First-principles data

Compound & Space group & System & Method & Remark & ⁶⁹Ga quadrupole coupling constant [MHz] & Site spin magnetisation (Voronoi-cell integration) [electrons] \\
\hline
wurtzite GaN & P63mc & Cd on Ga's site next to Si on Ga's site, charge +1, spin 1/2, about C1 symmetry, nucleus: Ga with 4 N at 1.92 to 1.99 Å, 1.95 Å from the atom with the most spin & DD-PBE0 on HSE06 geometries & - & -15.0 & -0.004 \\
β-Ga2O3 & C2/m & Ca on Ga's site next to a vacancy of O, charge 0, spin 1/2, on the O site with 3 Ga at a mean 1.91 Å and the Ga site with 6 O at a mean 2.00 Å, about C1 symmetry, nucleus: Ga with 3 O at 1.83 to 1.86 Å, with the most spin & PBEsol on HSE06 geometries & this charge is never the stable one & 29.3 & 0.393 \\